DFT results

HSE06 hybrid DFT predicts that MgAl2Se4 (I-4) has a calculated electronic band gap of 3.78 eV. r2SCAN meta-GGA predicts that Sr2AgInP2H2 (P-4m2) has a net spin moment of 0.00 μB per atom. r²SCAN+U gives double perovskite Sr2CoTeO6 a theoretical density of 6.02 g/cm³ and a signed distance to the hull of all other phases (positive above) of -42 meV atom⁻¹. HSE06 hybrid DFT gives CaTaNbO4 (Pma2) (temperature: 300) a HSE06 BTE lattice thermal conductivity κ_L in the best-conducting direction at 300 K of 34.72 W/mK, an isotopically pure mean κ_L at 300 K (HSE06, BTE) of 25.62 W/mK, a relative weight of the four-phonon channel in the scattering of phonons that carry heat, from HSE06-based Boltzmann transport at 300 K of 3.1 %, a Λ_50 at 300 K (phonon BTE, HSE06) of 82.1 nm, a lattice contribution to the a-axis thermal conductivity at 300 K (HSE06 + BTE) of 32.40 W/mK and a lattice thermal conductivity along the b axis at 300 K from the Boltzmann transport equation with HSE06 of 8.12 W/mK. perturbation theory (r²SCAN) predicts that Os2HfSi (Fm-3m) (temperature: 900, bands: hse06, carriers: holes, doping: 19) has an AMSET input high-frequency relative permittivity of 21.0. r2SCAN meta-GGA predicts that a (103)-oriented HgAsP surface (P41212) (remark: perhaps lowered by a distortion) has a surface energy σ of 0.42 J/m^2. r2SCAN meta-GGA gives Cu3VTeS3 (R3m) a net spin moment of 0.00 μB per atom. r2SCAN meta-GGA predicts that tetragonal germanium phosphide (I4mm) has a transport spin polarization (negative if minority spins dominate) of 0.00 %, a minimum directional plasma frequency of 3.11 eV, a largest principal plasma frequency of 9.81 eV, an electron mean free path–resistivity product λρ_0 of 11.2 10⁻¹⁶ Ω m², a ρ × λ (best axis) of 7.9 10⁻¹⁶ Ω m² and a worst-axis ρλ product of 64.7 10⁻¹⁶ Ω m². r²SCAN+rVV10 predicts that Tl5VO5 (P1) (no spin) has a modulus of rigidity (G) of 9 GPa and an E of 23.5 GPa. r2SCAN meta-GGA predicts that ZnGa2SnP4 (I-4) has a V/N of 21.4 Å3/atom. r2SCAN meta-GGA gives Zn2ZrTiN4 (Pc) a net spin moment of 0.00 μB per atom. MPB, on r²SCAN+rVV10 with the gap of HSE06 gives zinc-blende beryllium sulfide (F-43m) a shortest anomalous-dispersion wavelength λ_min of a waveguide of 540 nm. r2SCAN meta-GGA gives V7Fe17Ga4Al4 (I4/mmm) a theoretical density of 7.25 g/cm³, a signed distance to the hull of all other phases (positive above) of 35 meV atom⁻¹ and a cohesion energy of 4.48 eV atom⁻¹. time-dependent r²SCAN gives Re2OsIr (Pmm2) a main EELS peak energy (TDDFT) of 30.4 eV. r²SCAN, from the optical spectrum predicts that Bi3TiO7 (C2221) has an intraband plasma frequency of 1.42 eV. vdW-DF3-opt2 predicts that Na4Cu2GeSbS2 (I4/mmm) has a V/N of 19.9 Å3/atom. r2SCAN meta-GGA predicts that the (112) surface of LiMg4InSi (P4/mmm) has a work function of 3.86 eV. r2SCAN meta-GGA predicts that YMg9 (R-3m) (remark: the magnetic order is undecided) has a largest local moment of 0.08 μ_B, a magnetic polarization J of 0.01 T, an abs((N_↑ − N_↓)/(N_↑ + N_↓)) at E_F of 3 % and an energy advantage of parallel spin alignment over the best alternative arrangement of 1 meV per magnetic atom. r2SCAN meta-GGA predicts that CaNi2O4 (P2/c) has a modulus of rigidity (G) of 34 GPa and an E of 95 GPa. r2SCAN meta-GGA gives Cs4HgGa2SiTe8 (Cc) an incompressibility of 17 GPa. r2SCAN meta-GGA predicts that Ac4Ge3 (I-43d) has a modulus of rigidity (G) of 25 GPa and an E of 64 GPa. r2SCAN meta-GGA gives ordered Ga0.5Al0.5Ge0.5Si0.5As (Pmn21) a ΔH_f of -0.33 eV atom⁻¹. HSE06 hybrid DFT predicts that Cs2PbSbF (R3m) has a calculated electronic band gap of 0.93 eV. G₀W₀@r²SCAN gives KSr3Ti2Ta2O12 (P-4m2) a Fermi-level band narrowing in r2SCAN-based single-shot GW of 9 %, a G0W0 occupied bandwidth (r2SCAN starting point) of 0.35 eV and a G0W0 quasiparticle weight at the Fermi level (r2SCAN starting point) of 0.56.